We ran r2SCAN+U, harmonic on Mo3O8 (space group Cmmm) and found that its min ωph(q) over cell-doubling q (r2SCAN+U, < 0 if imaginary) is -1024 cm-1 and its r2SCAN+U most negative phonon frequency (0 if no imaginary modes) is -1024 cm-1.